Compound	Case	Functional	Remark	Result
CH3CCH2(ads) → CH2CCH2(ads) + H(ads) on Al-terminated NiAl(100)	-	RPBE//rev-vdW-DF2	-	activation barrier from the adsorbed reactant 1.04 eV
SiClI2* → SiClI* + I* on Co/Si-terminated CoSi2(110)	-	RPBE//rev-vdW-DF2	the saddle has no imaginary mode on a rigid slab	activation barrier from the adsorbed reactant 0.06 eV
the reaction SiH2I2* → SiH2I* + I* on Si-terminated tetragonal MoSi2(112) precovered with 2.4 (CH3)3CN per nm²	1.65 nm² cell	r2SCAN+rVV10//rev-vdW-DF2	the same calculation in rev-vdW-DF2 missed its lab check on clean surfaces' barriers	activation barrier from the adsorbed reactant 0.44 eV; reverse activation barrier from the separately adsorbed products 1.66 eV
reaction MoO2(acac)2* → MoO2(CH3C(O)CHC(CH2)O)(acac)* + H* on Mo(321) precovered with 7.8 H per nm²	1.67 nm² cell, acac: acetylacetonate	optB88-vdW//rev-vdW-DF2	the same calculation in rev-vdW-DF2 missed its lab check on clean surfaces' barriers; the barrier may be far too high, as the path may not begin at the reactant's lowest pose; further bonds break past the saddle	activation barrier from the adsorbed reactant 0.94 eV; energy of the transition state relative to the gas-phase reactant -5.12 eV
reaction Ru(C6H6)(tmm)* → Ru(tmm)* + C6H6* on Ru(0001) precovered with 7.5 NH per nm²	1.59 nm² cell, tmm: trimethylenemethane	optB88-vdW//rev-vdW-DF2	the same calculation in rev-vdW-DF2 missed its lab check on clean surfaces' barriers; the layer has a lower arrangement that the search missed; the path may rise further; only an estimate, as no saddle converged	activation barrier from the adsorbed reactant 0.99 eV
the reaction Ir(C2H4)2(acac)* → Ir(C2H4)(acac)* + C2H4* on Ir(211) precovered with 2.2 B per nm²	1.82 nm² cell, acac: acetylacetonate	rev-vdW-DF2	this method missed its lab check on clean surfaces' barriers; it may split as it lands; DFT didn't follow the whole path	activation barrier from the adsorbed reactant 0.24 eV
reaction Ni(EtCp)2* → Ni(cyclo[C(CHCH3)CHCHCHCH])(EtCp)* + H* on Ni/Si-terminated NiSi(111) precovered with 2.6 H per nm²	A = 1.54 nm²	optB88-vdW//rev-vdW-DF2	the same calculation in rev-vdW-DF2 missed its lab check on clean surfaces' barriers	activation barrier from the adsorbed reactant 0.94 eV; energy of the transition state less that on the clean surface, both relative to the gas 0.34 eV
reaction CuH* → Cu* + H* on Al/Cu-terminated η2-CuAl(001) (axes b < c < a)	-	rev-vdW-DF2	this method missed its lab check	activation barrier from the adsorbed reactant 1.01 eV
CH3CHCHC(ads) → CH2CHCHC(ads) + H(ads) on Al-terminated Ni2Al3(10-11)	-	optB88-vdW//rev-vdW-DF2	the same calculation in rev-vdW-DF2 missed its lab check	activation barrier from the adsorbed reactant 1.05 eV
cleavage of Si3H8* into SiH3SiHSiH3* and H* on CoSi(100) with Co/Si termination and 1.9 preadsorbed EtCp per nm²	A = 1.56 nm²	rev-vdW-DF2	this method missed its lab check on clean surfaces' barriers; it may split as it lands; the barrier may be too high, as the path starts above the reactants' lowest state	activation barrier from the adsorbed reactant 0.53 eV
reaction Hf(CH3O)(MeCp)2(NH3)* → Hf(CH3O)(MeCp)2(NH2)* + H* on Hf/N-terminated HfN(100)	-	optB88-vdW//rev-vdW-DF2	the same calculation in rev-vdW-DF2 missed its lab check	activation barrier from the adsorbed reactant 0.51 eV
reaction SiH3CH3* → CH3* + SiH3* on Si-terminated PtSi(011) (axes b < a < c) precovered with 15.8 Si per nm²	A = 1.58 nm²	r2SCAN+rVV10//rev-vdW-DF2	the same calculation in rev-vdW-DF2 missed its lab check on clean surfaces' barriers; the search may have missed a lower arrangement of the layer	activation barrier from the adsorbed reactant 1.90 eV; energy of the transition state relative to the gas-phase reactant 1.56 eV
CHCHCCH* → CHCCHC* + H* on Rh(100)	-	RPBE//rev-vdW-DF2	-	activation barrier from the adsorbed reactant 0.74 eV
CH3CH(CH2)CH3 ligand loss from adsorbed Al(CH3CH(CH2)CH3)3, Al(CH3CH(CH2)CH3)3* → Al(CH3CH(CH2)CH3)2* + CH3CH(CH2)CH3*, on the Al-terminated RuAl(100) surface	-	optB88-vdW//rev-vdW-DF2	the same calculation in rev-vdW-DF2 missed its lab check	activation barrier from the adsorbed reactant 0.62 eV
breakdown of Pt(CH2)(CH3)(CO)2 already adsorbed on platinum (111) into Pt(CH3)(CO)2* and CH2*	-	optB88-vdW//rev-vdW-DF2	the same calculation in rev-vdW-DF2 missed its lab check; a bond is so stretched that an adsorbate may be little more than its pieces; a ligand is bound by another atom than usual; the barrier may be far too high, as the path may not begin at the reactant's lowest pose	activation barrier from the adsorbed reactant 0.63 eV
Mo(CO)5* → Mo(CO)4* + CO* on Si-terminated Mo5Si3(110)	-	RPBE//rev-vdW-DF2	a ligand is bound by another atom than usual	activation barrier from the adsorbed reactant 0.50 eV